Calculated properties

crystal & space group & method & mean bond length between the Y site and its 4 nearest neighbours [Å] \\
\hline
YGaAl$_{4}$N$_{6}$ & Cm & PBEsol & 2.165 \\
ScGa$_{2}$Y$_{3}$N$_{6}$ & Cm & PBEsol & 2.244 \\
Ga$_{5}$YN$_{6}$ & Cm & PBEsol & 2.173 \\
YGa$_{3}$N$_{4}$ & Pm & PBE & 2.212 \\